Simulation summary

We ran r2SCAN meta-GGA on SrRuIn4 (Cmcm) and found that its width of the energy range where the principal components of Re ε differ in sign is 0.00 eV and its average imaginary part of the interband relative permittivity (800–2500 nm) is 44.
When PaO2I (Cmcm) is calculated with HSE06 hybrid DFT, the calculated minimum direct energy gap is 2.80 eV, the calculated electronic band gap Eg with SOC included is 2.54 eV and the calculated spin-orbit-corrected direct band-gap energy is 2.58 eV.
We ran r2SCAN+U on Fe2CrO5 (Cmcm) and found that its energy above hull (E_hull) is 82 meV/atom and its volumetric mass density is 4.55 g cm⁻³.
When LaMgAu2Ga (I-4m2) is calculated with r2SCAN meta-GGA, the lightness in the CIE L*a*b* color space is 79, the a* coordinate in CIELAB color space is 3, the b* value is 8 and the CIELAB chroma C* is 9.
When Ca2ScIrO6 (C2/m) is calculated with r2SCAN meta-GGA, the electronic density of states at the Fermi level N(EF) is 0.28 per eV per atom.
When Pt2TaGa (P63/mmc) is calculated with r2SCAN meta-GGA, the electronic density of states N(EF) with SO coupling is 0.56 per eV per atom.
When LaIr3Si2 (Imma) is calculated with r2SCAN meta-GGA, the lightness in the CIE L*a*b* color space is 76, the a* coordinate in CIELAB color space is -3, the b* value is 1 and the CIELAB chroma C* is 4.
We ran r2SCAN meta-GGA on Na3Mg2SbO6 (C2/m) and found that its electron effective mass at 6° from c* is 0.46 m_0 and its effective mass of electrons in the plane perpendicular to that direction is 0.40 m_0.
When CaSiAs2 (I-42d) is calculated with r2SCAN meta-GGA, the EFG tensor eigenvalue Vzz for Ca is 3.41 ×10²¹ V/m², the EFG asymmetry parameter η at the Ca site is 0.00, the unsigned quadrupole coupling constant (QCC) of Ca is 3.37 MHz, the highest NQR transition frequency for Ca is 0.722 MHz, the EFG tensor eigenvalue Vzz for Si is 2.24 ×10²¹ V/m² and the EFG asymmetry parameter η at the Si site is 0.00.
We ran r2SCAN meta-GGA on LaY2Ag3 (P4/mmm) and found that its elastic stiffness C11 is 86.3 GPa, its elastic stiffness C12 is 55.0 GPa, its elastic stiffness C13 is 53.9 GPa, its elastic stiffness C33 is 93.4 GPa, its elastic stiffness C44 is 28.0 GPa and its elastic stiffness C66 is 33.5 GPa.
When LaMoPO (P4/nmm) is calculated with r2SCAN meta-GGA, the free-carrier plasma frequency is 2.77 eV, the root-mean-square Fermi velocity is 4.16 ×10⁵ m/s, the electrical resistivity times electron MFP is 27.8 ×10⁻¹⁶ Ω m², the lowest Drude plasma frequency is 0.31 eV, the largest principal plasma frequency is 3.39 eV and the resistivity–mean free path product along the best axis is 18.6 ×10⁻¹⁶ Ω m².
When MoRhPt6 (C2/m) is calculated with r2SCAN meta-GGA, the shear modulus G is 115 GPa, the Young's modulus is 304 GPa, the Poisson ratio (ν) is 0.32, the volumetric mass density is 18.9 g cm⁻³, the bulk modulus B is 282 GPa and the universal anisotropy index A^U is 0.34.